optB88-vdW on rev-vdW-DF2 geometries predicts that an ordered monolayer of the sulfonic acid C12H26O3S (R-SO3H → RSO3* + ½ H2, R = dodecyl) on clean Cu(111) (coverage 4.55 molecules nm⁻², 1 per surface cell) (remark: this kind of calculation missed its lab check; such changes were mostly too negative; noisy by about 0.05 eV) has a Φ_coated − Φ_uncoated of -1.42 eV.